| crystal | space group | system | method | remark | result |
|---|---|---|---|---|---|
| amorphous In-Ga oxide (In:Ga = 2:1) | - | In atom (neighbours O at 2.09, 2.09, 2.13, 2.20, 2.37 and 2.38 Å; nearest metal Ga at 3.25 Å; 2.84 Å from the defect) at interstitial H (charge 0; as H on metal; nearest metals In at 2.1 Å, Ga at 2.7 Å, In at 2.8 Å, In at 3.2 Å and Ga at 3.2 Å) | HSE06 on r²SCAN geometries | a learned potential made the glass; the structure isn't a minimum in HSE06; this form is never the stable one in HSE06 | N_s↑ − N_s↓ in the atom's PAW sphere -0.002 electrons; spin-up minus spin-down p occupancy of the atom's PAW sphere 0.000 electrons; n_d↑ − n_d↓ in the atom's PAW sphere 0.002 electrons |
| Si(100)-(2×1), with one OH and one H on each dimer, and every OH on the same side of the row | - | band of the Si-O stretch of O bonded to Mo and Si (mixed with the Mo-O stretch of O bonded to Mo and Si; bend of OH bonded to Si; one mode per cell) at the reacting site after the step O-H* + MoO2Cl2 → O-MoO2Cl* + HCl, 1.2 nm² cell | r²SCAN+rVV10 | the product may have lower forms | harmonic vibrational wavenumber ν̃ 863 cm-1; harmonic frequency with H replaced by D 869 cm-1 |
| O vacancy in an O-enriched stack of amorphous SiO2 between W(110) electrodes, 1.8 extra O per nm² | - | interface #2, 1.7 Å from the electrode's outermost atomic layer, first shell of 1 Si and 2 W, 8.8×10¹³/cm² | DFT-PBEsol | one site in one model | change in the electrode's Bader electron count caused by the defect 0.51 |
| gas-phase reaction Ge(Me-amd)2 + H2O → Ge(OH)(Me-amd) + HMe-amd | - | Me-amd: N,N'-dimethylacetamidinato | CCSD(T)//PBE0-D3(BJ) | not checked against measurements; the barrier from the reactants' complex may be much higher | H_TS − ΣH(separated reactants) at 298 K, one step 35.9 kJ mol⁻¹ |
| second transition state in the aqueous cleavage of the In-N bond of [In(OH)3-NH2]⁻ (a cluster model of InN in an alkali) by HF with H3O⁺ | - | 3 further explicit waters, etchant at 1 mol/L, its parts already together, a path on which the metal first binds the new group; at this point: In-N breaks | B3LYP-D4/C-PCM | - | In–N distance to the leaving group 3.118 Å; magnitude of the imaginary wavenumber 123 cm-1 |
| isolated neutral Mn–Cu diatomic system | - | for the lowest-energy unrestricted determinant found | scalar-relativistic r²SCAN | - | S² expectation value at an internuclear distance of 2 Å 12.04; S² expectation value at an internuclear distance of 2.2 Å 12.04 |
| sphalerite-structure Al0.83Sc0.17N:Gd (16.7 at.% of cations) | - | zero pressure, one Al32Sc8Gd8N48 SQS | DFT (LDA) | not checked against measurements | E − E_wz 95.3 meV per formula unit |
| Si–H cleavage reaction of Si(OH)F2-H with HF2⁻ in water | - | 3 additional explicit H₂O, etchant at 1 mol L⁻¹, associative reaction path | DLPNO-CCSD(T)/CBS//B3LYP-D4 plus ωB97M-V/SMD solvation | this method missed its lab check; in ωB97M-V/SMD it lies below a neighboring minimum, so is no barrier from that side | ΔG_TS1 relative to the sum of the isolated reactants (Si–F bond making, T = 25 °C) 20.7 kJ mol⁻¹ |
| thermal ALD of PtSi on Si-terminated PtSi(011) (axes b < a < c) from Pt(CH3)3Cp, then Si3H8 | - | doses: 10 Pa for 2 s then 100 Pa for 10 s, with 5 s purges | a mean-field microkinetic model on r²SCAN+rVV10//rev-vdW-DF2 (worse than guessing on published processes) | this model missed its lab check; the model has no sink for the precursor's carbon, so any that stays limits growth; saturation is unsure, as dense layers rebuild the surface; no growth of PtSi, with solid C favoured; that may be false, as this functional puts deposition too far uphill; not yet steady | net growth per cycle (GPC) of Pt at 400 °C 0.00 atoms/nm²; net growth per cycle (GPC) of Si at 400 °C 0.00 atoms/nm² |
| amorphous In-Ga-O with In:Ga = 1:1 | - | O atom (bonded to 2 In and 1 Ga; 3.71 Å from the defect) at an O vacancy (charge 0; the missing O was bonded to 3 In; nearest metals In at 1.7 Å, In at 1.9 Å, In at 2.6 Å, Ga at 3.4 Å and Ga at 3.5 Å) | DFT-r2SCAN | not checked against measurements; a learned potential made the glass; with the core hole its sign may differ | initial-state contribution to the O 1s binding energy shift from the average over O atoms in the defect-free film -0.07 eV; initial-state oxygen 1s core-electron binding energy minus that of the same atom without the defect -0.08 eV |
| gas-phase reaction NbCl5(OMe2) → NbCl5 + Me2O | - | - | PBE0-D3(BJ) | not checked against measurements | reaction enthalpy for bond cleavage at 298 K 66.0 kJ mol⁻¹; ΔS(298 K, 1 bar) for the reaction 155 J/(mol K) |
| [Bi(OH)2(H2O)4]⁺ cation in water | - | roughly octahedral, singlet | B3LYP-D4/C-PCM with 12 explicit outer waters | - | mean bismuth–oxygen distance for coordinated OH⁻ 2.195 Å; average Bi–O distance to the coordinated water molecules 2.618 Å; average number of H-bonds donated to outer-shell waters 9.5; average hydrogen-bond number ⟨N_HB⟩ (donor: outer waters, acceptor: solute) 7 |
| α-Ge | - | substitutional B dopant (B_Ge), 1×10²⁰ cm⁻³ of defects in the -1 charge state, neglecting phonon-carrier scattering | PBEsol (partly with r²SCAN force constants) + T-matrix and Boltzmann transport | the same calculation in r2SCAN missed its lab check on dopants that give free carriers; from a small supercell, whose images affect the defect strongly; the host's gap nearly or wholly closes in this functional | κ_lat at 300 K with the defects modeled as pure mass disorder 43.9 W/m-K; κ_lat at 300 K with the defect modeled as a pure force-constant perturbation 44.0 W/m-K |
| amorphous InGaZnO4 generated with a cooling rate of 3 K/ps | - | O atom (bonded to 1 In, 1 Ga and 2 Zn; 3.96 Å from the defect) at interstitial H (charge -1; as H on metal; nearest metals Zn at 1.7 Å, In at 2.0 Å, Ga at 2.4 Å, Zn at 3.0 Å and Ga at 3.1 Å) | DFT-r2SCAN | such values missed their lab check; a learned potential made the glass; usually not the lowest form at this charge | ¹⁷O quadrupolar coupling constant C_Q 3.26 MHz; asymmetry η_Q of the quadrupole coupling tensor 0.33 |
| lone potassium atom on a free-standing one-layer 1H-MoTe2 membrane with one missing Te atom in the top face | - | - | RPBE on r²SCAN+rVV10 geometries | the same calculation in r2SCAN+rVV10 missed its lab check | binding strength at the deepest site, measured from the isolated atom (positive if bound) 1.86 eV; E_TS − E_free atom for penetration through the sheet 3.70 eV; ΔE_min (ref. adatom on pristine sheet) -1.04 eV; ΔE_TS for passing through the sheet (ref. adatom on pristine sheet) 4.52 eV |
| unsupported AlN(110) film (NaCl structure, Fm-3m, 10 cation layers) | - | adsorbate-free | r²SCAN+rVV10 | not checked against measurements; the k-mesh can miss a band edge | ionisation potential averaged over the two faces 4.75 eV; E_vac − E_CBM averaged over both faces 3.15 eV; calculated energy gap (counting any surface states) 1.6 eV |
| adsorbed CCCC on Ir(111) | - | - | r²SCAN+rVV10//rev-vdW-DF2 | the same calculation in rev-vdW-DF2 missed its lab check | formation energy w.r.t. CH4(g) + H2(g) 7.85 eV |
| gaseous CdO | - | name: cadmium monoxide | binary-encounter-Bethe (BEB) theory on Hartree-Fock orbitals with an ωB97M-V threshold | not checked against measurements; spin-contaminated | 10 eV total electron ionisation (EI) cross-section 0.204 Å²; 12 eV total electron ionisation (EI) cross-section 0.484 Å²; 15 eV total electron ionisation (EI) cross-section 1.12 Å²; 20 eV total electron ionisation (EI) cross-section 2.06 Å²; 30 eV total electron ionisation (EI) cross-section 3.61 Å²; 50 eV total electron ionisation (EI) cross-section 5.10 Å² |
| non-crystalline In–Ga–Zn oxide with [In]:[Ga]:[Zn] = 2:1:1 | - | In atom (neighbours O at 2.06, 2.09, 2.15, 2.22 and 2.57 Å; nearest metal Ga at 3.23 Å; 4.42 Å from the defect) at an O vacancy (charge +1; the missing O was bonded to 3 In and 1 Zn; nearest metals In at 2.0 Å, Zn at 2.1 Å, In at 2.3 Å, In at 2.3 Å and In at 3.7 Å) | HSE06 on r²SCAN geometries | a learned potential made the glass; it may ionize in a larger cell; this form is never the stable one in HSE06 | N_s↑ − N_s↓ in the atom's PAW sphere 0.013 electrons; spin-up minus spin-down p occupancy of the atom's PAW sphere 0.006 electrons; n_d↑ − n_d↓ in the atom's PAW sphere 0.000 electrons |
| beta-ZrF4 (-111) | - | ligand transfer F* + SiCl4 → Cl* + SiFCl3, which hands Cl to a top Zr atom (originally bonded to 6 F), in-plane supercell area: 1.80 nm2 | transition-state theory on RPBE//r²SCAN+rVV10 | r2SCAN+rVV10 missed its lab check on barriers | log10(rate/s⁻¹) per free site, from the gas at 1 Torr and 150 °C -17.0; log10(rate/s⁻¹) per free site, from the gas at 1 Torr and 250 °C -13.6; log10(rate/s⁻¹) per free site, from the gas at 1 Torr and 350 °C -11.3 |
| non-crystalline In–Ga–Zn oxide with [In]:[Ga]:[Zn] = 1:1:2 | - | Zn atom (bonded to 4 O; 3.63 Å from the defect) at an O vacancy holding one H (charge +1; as H on metal; the missing O was bonded to 1 In, 1 Ga and 2 Zn; nearest metals Zn at 1.9 Å, Ga at 1.9 Å, In at 2.2 Å, Zn at 2.4 Å and In at 3.4 Å) | HSE06 on r²SCAN geometries | such values missed their lab check; a learned potential made the glass | electric quadrupole interaction constant C_Q(⁶⁷Zn) 15.8 MHz |
| Al1 Ni1 | Pm-3m | Ru atom occupying a Ni lattice site (Ru_Ni) | PBEsol on r²SCAN geometries | not checked against measurements | E_sol(Ru), μ_Ru = E_bulk(Ru), μ_Ni = E_bulk(Ni) 0.12 eV |
| substitutional defect Bi_Ga in an unsupported GaS sheet one monolayer thick | - | - | DFT-HSE06 | such values missed their lab check | ε(1+/2+) − E_v 0.24 eV; E_c − ε(1+/2+) 3.00 eV; vacuum-referenced (+2/+1) charge transition level -6.54 eV; ε(0/1+) − E_v 0.67 eV; E_c − ε(0/1+) 2.56 eV; vacuum-referenced (+1/0) charge transition level -6.10 eV |
| stepped 4H-SiC(000-1) surface with bilayer steps, H-terminated except at the reaction site | - | reaction NH2* → NH* + H* (decomposition of an adsorbed fragment; the group's H moves to a surface Si atom that is two bonds from its site) at two neighbouring atoms of a step's edge (Si-NH2 and bare Si), 2.62 nm² simulation cell | HSE06-D3(BJ)//r²SCAN+rVV10 with a CCSD(T) cluster correction | r2SCAN+rVV10 missed its lab check on barriers | activation energy barrier (E_a) 1.89 eV; reverse reaction barrier 0.97 eV |